[HSE06] MgTi2O4 [Fd-3m], +1% uniaxial strain along [001] (remark: without LO-TO splitting): highest-frequency Γ mode without LO–TO splitting = 646 cm⁻¹
[HSE06] BiMoN₃ [Cmcm], ε_biax = -3% in the (001) plane (remark: without LO-TO splitting): highest-frequency Γ mode without LO–TO splitting = 934 cm⁻¹
[r2SCAN] ε-OTi, +4.5% biaxial strain parallel to (0001), zero out-of-plane strain (remark: without LO-TO splitting): highest-frequency Γ mode without LO–TO splitting = 495 cm⁻¹
[HSE06] BHf₃N₂ [Immm], ε_biax = -2.25% in the (001) plane (remark: without LO-TO splitting): highest-frequency Γ mode without LO–TO splitting = 719 cm⁻¹
[PBEsol] Co₈Pd [I4/mmm] (remark: without LO-TO splitting): highest-frequency Γ mode without LO–TO splitting = 290 cm⁻¹
[r2SCAN] NbZr5C6 [P-3m1] (remark: without LO-TO splitting): highest-frequency Γ mode without LO–TO splitting = 681 cm⁻¹
[vdW-DF] Bi₂GeMg [I4̄2d] (remark: without LO-TO splitting): highest-frequency Γ mode without LO–TO splitting = 226 cm⁻¹
[r2SCAN] Ga₃P₃S₃Tl₂ [Pm] (remark: without LO-TO splitting): highest-frequency Γ mode without LO–TO splitting = 393 cm⁻¹
[PBEsol] ZnZr₅ [P4/mmm] (remark: without LO-TO splitting): highest-frequency Γ mode without LO–TO splitting = 195 cm⁻¹
[r2SCAN] MAX-phase AlNTi₂, ε_biax = +0.5% in the (0001) plane (remark: without LO-TO splitting): highest-frequency Γ mode without LO–TO splitting = 594 cm⁻¹
[r2SCAN] CGe₃Si₂Sn₂ [Pmm2] (remark: without LO-TO splitting): highest-frequency Γ mode without LO–TO splitting = 494 cm⁻¹
[r2SCAN] NbO₄Y [I4₁/amd], with the lattice vectors of YVO₄ (remark: without LO-TO splitting): highest-frequency Γ mode without LO–TO splitting = 986 cm⁻¹; vs expt.: unstrained NbO4Y (M fergusonite (monoclinic), C2/c): highest zone-centre phonon 815 cm⁻¹ (powder, Raman-active modes only, Raman spectroscopy)
[r2SCAN] In2Al4P3Sb3 [P3m1], -3% biaxial strain in the (11-20) plane, other dimensions held (remark: without LO-TO splitting): highest-frequency Γ mode without LO–TO splitting = 471 cm⁻¹
[HSE06] IrLa [R3̄m], with the lattice vectors of LaCo (remark: without LO-TO splitting): highest-frequency Γ mode without LO–TO splitting = 160 cm⁻¹
[PET-MAD-S 1.6 (machine-learned potential)] Re₃Ta [P2/m] (remark: without LO-TO splitting): highest-frequency Γ mode without LO–TO splitting = 176 cm⁻¹
[PET-OMat-S (machine-learned potential)] RbNaMg2As2 [P4mm] (remark: without LO-TO splitting): highest-frequency Γ mode without LO–TO splitting = 290 cm⁻¹
[vdW-DF-cx] Ca2IrGaN [P4/mmm] (remark: without LO-TO splitting): highest-frequency Γ mode without LO–TO splitting = 832 cm⁻¹
[PBEsol] AgScGa [P63/mmc] (remark: without LO-TO splitting): highest-frequency Γ mode without LO–TO splitting = 250 cm⁻¹
[rev-vdW-DF2] ReS₂Te₂Zr [P3m1] (remark: without LO-TO splitting): highest-frequency Γ mode without LO–TO splitting = 348 cm⁻¹
[PET-OMat-S (machine-learned potential)] Mg₅Se₈Sn₃ [R3̄m] (remark: without LO-TO splitting): highest-frequency Γ mode without LO–TO splitting = 236 cm⁻¹
[r2SCAN] Cd8S6TeSe [Pm], on the lattice of Hg8S6TeSe (remark: without LO-TO splitting): highest-frequency Γ mode without LO–TO splitting = 276 cm⁻¹
[PBEsol] CeFeGe₃ [I4mm], at p = 2.5 GPa (remark: without LO-TO splitting): highest-frequency Γ mode without LO–TO splitting = 344 cm⁻¹
[HSE06] YCd2SbO6 [R3], +0.75% shear strain between [0001] and [11-20] (remark: without LO-TO splitting): highest-frequency Γ mode without LO–TO splitting = 723 cm⁻¹
[r2SCAN] CsCl-type CsH [Pm3̄m] (remark: without LO-TO splitting): highest-frequency Γ mode without LO–TO splitting = 351 cm⁻¹
[r2SCAN] Al₂BaBi₂O₇ [R32], ε_biax = -1.5% in the (0001) plane (remark: without LO-TO splitting): highest-frequency Γ mode without LO–TO splitting = 930 cm⁻¹
[HSE06] Cr2Mn3Al [P4/mmm], at 20 GPa (remark: without LO-TO splitting): highest-frequency Γ mode without LO–TO splitting = 470 cm⁻¹
[HSE06+D3] BrI₂In [Cm] (remark: without LO-TO splitting): highest-frequency Γ mode without LO–TO splitting = 252 cm⁻¹
[PBEsol] CaAuCuSi2 [I-4m2] (remark: without LO-TO splitting): highest-frequency Γ mode without LO–TO splitting = 443 cm⁻¹
[r2SCAN] O₁₂WY₆ [R3̄], ε_biax = -3% in the (112̄0) plane (remark: without LO-TO splitting): highest-frequency Γ mode without LO–TO splitting = 837 cm⁻¹
[r2SCAN] CGe₄Pb [I4̄m2], at p = 3 GPa (remark: without LO-TO splitting): highest-frequency Γ mode without LO–TO splitting = 480 cm⁻¹
[MACE-MPA-0 (machine-learned potential)] AlNi₆Zr [P4/mmm], ε_biax = +1.5% in the (110) plane (remark: without LO-TO splitting): highest-frequency Γ mode without LO–TO splitting = 273 cm⁻¹
[r2SCAN] CGe₃Pb₂ [Imm2], with the lattice vectors of Sn₂Ge₃C (remark: without LO-TO splitting): highest-frequency Γ mode without LO–TO splitting = 650 cm⁻¹